Computed values

| Compound | Space group | Functional | ρ_calc [g cm⁻³] | Mean nearest-neighbour (NN) spacing [Å] | Cell length a [Å] | c-axis length [Å] | Average nearest-neighbor distance at the 2-coordinate Al site [Å] |
|---|---|---|---|---|---|---|---|
| La₂Ag₄ZnAl | R3̄m, no. 166 | DFT-LDA | 8.029 | 2.787 | 4.991 | 23.05 | 2.674 |